Formula & Space group & Case & Functional & Remark & Result & observed \\
\hline
InSnSb & P3m1, No. 156 & - & PBEsol+SOC & - & a-axis resistivity at room temperature 20 μΩ-cm; resistivity parallel to c at room temperature 18 μΩ-cm & - \\
MnO$_{12}$P$_3$TiZn & Cc & T = 300 K & r2SCAN+U & - & phonon thermal conductivity along the a axis 1.1 W/(m·K); κ$_{ph}$ ∥ b 1.3 W/(m·K); lattice thermal conductivity κ$_{l}$ in the c direction 1.0 W/(m·K) & - \\
Ba$_{2}$TaN$_{3}$ & C2/c, No. 15 & inner-shell 1s electrons of N atoms & HSE06 & - & binding energy relative to the valence band maximum 393.77 eV & - \\
Ag2HgSnTe3S & Cm & - & r2SCAN+SOC & The undoped crystal's own electrons and holes change the coefficient by 10 μV/K or more up to 10¹⁸ per cm³ at 300 K, up to 10¹⁹ at 600 K and up to 10²⁰ at 900 K, and the second set's often at heavier doping and lower temperature too. Those values, of which some even have their sign reversed, hang on the gap, and on giving electrons and holes the same relaxation time. r2SCAN usually makes a gap too narrow. HSE06 gives these bands a gap of 0.43 eV & intrinsic Seebeck coefficient at room temperature with DOS scattering -248 μV/K; intrinsic Seebeck coefficient at 600 K with DOS scattering -149 μV/K; intrinsic Seebeck coefficient at 900 K with DOS scattering -120 μV/K & - \\
Ag$_{2}$ScInO$_{4}$ & P-3m1, No. 164 & free carriers (electrons) & r2SCAN+SOC & - & 600 K Seebeck coefficient when doped to 1e+18 carriers per cubic centimeter -468 μV/K; 600 K Seebeck coefficient when doped to 1e+19 carriers per cubic centimeter -273 μV/K; 600 K Seebeck coefficient when doped to 1e+20 carriers per cubic centimeter -107 μV/K & - \\
Pt$_{2}$SnSe$_{6}$ & C2/m, No. 12 & - & r2SCAN+rVV10 & - & root-mean-square displacement of platinum atoms along a at 298 K 0.091 Å; Pt rms displacement from equilibrium along b, ⟨u_b²⟩^(1/2), at 298 K 0.065 Å; 298 K rms displacement ⟨u_c²⟩^(1/2) of platinum atoms 0.078 Å; root-mean-square displacement of tin atoms along a at 298 K 0.122 Å; Sn rms displacement from equilibrium along b, ⟨u_b²⟩^(1/2), at 298 K 0.079 Å; 298 K rms displacement ⟨u_c²⟩^(1/2) of tin atoms 0.093 Å & - \\
Sr$_{2}$La$_{2}$MgTi$_{3}$O$_{12}$ & P1, No. 1 & - & r2SCAN & - & static k value 111 & - \\
SrF4 & C2/m & electrons & r2SCAN+SOC & The electrons are so heavy that they may hop rather than move in bands, which the calculation assumes & 900 K Seebeck coefficient when doped to 1e+18 carriers per cubic centimeter -895 μV/K; 900 K Seebeck coefficient when doped to 1e+19 carriers per cubic centimeter -696 μV/K; 900 K Seebeck coefficient when doped to 1e+20 carriers per cubic centimeter -498 μV/K; 900 K Seebeck coefficient when doped to 1e+21 carriers per cubic centimeter -297 μV/K & - \\
L12 ScAl$_{3}$ & - & - & HSE06+SOC & - & intrinsic carrier density at room temperature 6e+21 per cm³; intrinsic carrier density at 600 K 6e+21 per cm³; intrinsic carrier density at 900 K 6e+21 per cm³ & - \\
TiWO$_{4}$ & Cmmm, No. 65 & - & r2SCAN+U & has imaginary modes & most negative vibrational frequency of the lattice -531 1/cm; maximum phonon frequency 792 1/cm & - \\
Ge$_{3}$Si & P-4m2, No. 115 & - & r2SCAN & - & single-axis rms displacement u$_{rms}$ (Ge, 0 K) 0.040 Å; single-axis rms displacement u$_{rms}$ (Si, 0 K) 0.048 Å & - \\
usovite-type Ba$_{2}$CaCuCr$_{2}$F$_{14}$ & - & - & r2SCAN+U & - & theoretical direct gap E$_{g}$^dir 1.67 eV & - \\
kesterite Cu2ZnSnSe4 & I-4 & - & r2SCAN & - & mean onsite force constant of the copper atoms 61 N/m; mean onsite force constant of the zinc atoms 92 N/m; mean onsite force constant of the tin atoms 171 N/m; mean onsite force constant of the selenium atoms 130 N/m & - \\
BaBi2F8 & C2/m & - & r2SCAN & - & mean onsite force constant of the barium atoms 80 N/m; mean onsite force constant of the bismuth atoms 202 N/m; mean onsite force constant of the fluorine atoms 70 N/m & - \\
Cs$_{3}$PdH$_{5}$ & P4/mbm, No. 127 & free carriers (electrons) & HSE06+SOC & - & 600 K Seebeck coefficient when doped to 1e+18 carriers per cubic centimeter -646 μV/K; 600 K Seebeck coefficient when doped to 1e+19 carriers per cubic centimeter -449 μV/K; 600 K Seebeck coefficient when doped to 1e+20 carriers per cubic centimeter -256 μV/K; 600 K Seebeck coefficient when doped to 1e+21 carriers per cubic centimeter -102 μV/K & - \\
La$_{3}$BiO$_{3}$ & C2/m, No. 12 & - & r2SCAN+SOC & The undoped crystal's own electrons and holes change the coefficient by 10 μV/K or more up to 10¹⁸ per cm³ at 600 K and up to 10¹⁹ at 900 K, and the second set's often at heavier doping and lower temperature too. Those values hang on the gap, and on giving electrons and holes the same relaxation time. r2SCAN usually makes a gap too narrow. HSE06 gives these bands a gap of 0.89 eV & σ/τ (undoped, best-conducting axis, 600 K) 0.054 ×10¹⁸ per Ω m s; σ/τ (undoped, best-conducting axis, 900 K) 0.97 ×10¹⁸ per Ω m s; σ/τ (no doping, second principal direction, T = 600 K) 0.0067 ×10¹⁸ per Ω m s; σ/τ (no doping, second principal direction, T = 900 K) 0.085 ×10¹⁸ per Ω m s; undoped conductivity-to-relaxation-time ratio in the third most conductive principal direction at 600 K 0.0047 ×10¹⁸ per Ω m s; undoped conductivity-to-relaxation-time ratio in the third most conductive principal direction at 900 K 0.064 ×10¹⁸ per Ω m s & - \\
InSiO$_{3}$ & P-31m, No. 162 & - & r2SCAN & - & lattice vibrational free energy at 50 K 86 meV/atom; lattice vibrational free energy at 100 K 85 meV/atom; lattice vibrational free energy at 200 K 78 meV/atom; lattice vibrational free energy at 298 K 66 meV/atom; lattice vibrational free energy at 600 K -5 meV/atom; lattice vibrational free energy at 1000 K -150 meV/atom & - \\
CsCr5S8 & C2/m & at 600 K & r2SCAN & - & a-axis κ$_{ph}$ within one 100 nm crystallite 1.6 W/(m·K); lattice thermal conductivity along the b axis within a single 100 nm grain 5.5 W/(m·K); lattice thermal conductivity κ$_{L}$ of an individual 100 nm crystallite along the c axis 1.3 W/(m·K) & - \\
tungstenite (WS$_{2}$) & P6$_{3}$/mmc, No. 194 & - & r2SCAN+rVV10 & - & atomisation energy per atom including spin-orbit effects 5.60 eV atom⁻¹ & cohesive energy 5.71 eV per atom (heats of formation) \\
Ga$_{2}$(SeO$_{3}$)$_{3}$ & P6$_{3}$/m, No. 176 & - & r2SCAN & - & formation energy from the elements -1.2 eV atom⁻¹ & Ga2(SeO3)3 (phase not stated): formation enthalpy -1823.7 kJ/mol (single crystal, 298.15 K, solution calorimetry) \\
BaSr(SeO$_{3}$)$_{2}$ & R-3, No. 148 & free carriers (electrons) & r2SCAN+SOC & - & 600 K Seebeck coefficient when doped to 1e+18 carriers per cubic centimeter -782 μV/K; 600 K Seebeck coefficient when doped to 1e+19 carriers per cubic centimeter -584 μV/K; 600 K Seebeck coefficient when doped to 1e+20 carriers per cubic centimeter -386 μV/K; 600 K Seebeck coefficient when doped to 1e+21 carriers per cubic centimeter -186 μV/K & - \\
Sn$_{7}$GeO$_{16}$ & Immm, No. 71 & - & r2SCAN & - & single-axis rms displacement u$_{rms}$ (Sn, 0 K) 0.029 Å; single-axis rms displacement u$_{rms}$ (Ge, 0 K) 0.034 Å; single-axis rms displacement u$_{rms}$ (O, 0 K) 0.053 Å & - \\
NbSb$_{3}$(PO$_{4}$)$_{6}$ & R3, No. 146 & - & r2SCAN & - & electron–LO-phonon coupling constant α$_{e}$ 2.80; electron-polaron binding energy E$_{b}$ 197 meV; m*$_{pol}$ (electron) 1.3 m_0; average energy of the polar longitudinal-optic modes 68 meV & - \\
Sr$_{4}$PdO$_{6}$ & R-3c, No. 167 & free carriers (electrons) & r2SCAN+SOC & - & 600 K Seebeck coefficient when doped to 1e+18 carriers per cubic centimeter -804 μV/K; 600 K Seebeck coefficient when doped to 1e+19 carriers per cubic centimeter -605 μV/K; 600 K Seebeck coefficient when doped to 1e+20 carriers per cubic centimeter -407 μV/K; 600 K Seebeck coefficient when doped to 1e+21 carriers per cubic centimeter -210 μV/K & - \\
Sc$_{3}$GaO$_{6}$ & R-3, No. 148 & - & r2SCAN & - & mean linear expansion coefficient α at 100 K 1.7 ppm/K; mean linear expansion coefficient α at 200 K 5.0 ppm/K; mean linear expansion coefficient α at room temperature 6.8 ppm/K; mean linear expansion coefficient α at 400 K 7.7 ppm/K; mean linear expansion coefficient α at 500 K 8.1 ppm/K; mean linear expansion coefficient α at 700 K 8.6 ppm/K & - \\
Pr$_{4}$O$_{4}$Se$_{3}$ & Amm2, No. 38 & at T = 300 K & r2SCAN & - & phonon thermal conductivity along the a axis 5.3 W/(m·K); κ$_{ph}$ ∥ b 6.8 W/(m·K); lattice thermal conductivity κ$_{l}$ in the c direction 2.9 W/(m·K) & - \\
PbZrO4 & I41md & - & r2SCAN+SOC & - & ratio of electrical conductivity to relaxation time at 900 K without doping 0.0017 ×10¹⁸ per Ω m s & - \\
MgGa$_{2}$Se$_{4}$ & R-3m, No. 166 & at T = 300 K & r2SCAN+rVV10 & - & median phonon MFP for thermal transport 43 nm; v$_{median}$ of heat-carrying phonons 2.1 km s⁻¹; median phonon scattering time for heat-carrying modes 17 ps & - \\
Na$_{2}$OsO$_{4}$ & P-62m, No. 189 & - & r2SCAN+SOC & The undoped crystal's own electrons and holes change the coefficient by 10 μV/K or more up to 10¹⁹ per cm³ at 600 K and up to 10²⁰ at 900 K, and the second set's often at heavier doping and lower temperature too. Those values hang on the gap, and on giving electrons and holes the same relaxation time. r2SCAN usually makes a gap too narrow. HSE06 gives these bands a gap of 1.79 eV & intrinsic carrier density at room temperature 2.6e+16 per cm³; intrinsic carrier density at 600 K 1.1e+19 per cm³; intrinsic carrier density at 900 K 9.4e+19 per cm³ & - \\
Na$_{2}$Ga$_{2}$GeSe$_{6}$ & Fdd2, No. 43 & - & HSE06 & - & ε$_{inf}$ 5.05; refractive index 2.25; optical anisotropy Δn 0.124; below-bandgap Fresnel reflectance 0.147; electronic polarizability volume 40.2 Å³ per formula unit & - \\
olivine-type Ca$_{2}$SnS$_{4}$ & - & at T = 600 K & r2SCAN+rVV10 & - & phonon thermal conductivity (κ$_{ph}$) 1.8 W/(m·K); lattice thermal conductivity κ$_{pure}$ of isotopically pure material 1.8 W/(m·K); lattice thermal conductivity at a crystallite size of 100 nm 1.4 W/(m·K); lattice thermal diffusivity (D$_{lat}$) 1.2 mm²/s; isochoric heat capacity Cv 1.53 MJ/(m³ K); C$_{v}$-weighted anharmonic phonon linewidth as % of frequency 3.7 & - \\
Rb$_{3}$NaW$_{2}$O$_{8}$ & P-3m1, No. 164 & - & r2SCAN & - & ε$_{inf}$ 2.60; ε$_{0}$ − ε$_{∞}$ 5.88; refractive index 1.61; optical anisotropy Δn 0.035; below-bandgap Fresnel reflectance 0.055; electronic polarizability volume 21.5 Å³ per formula unit & - \\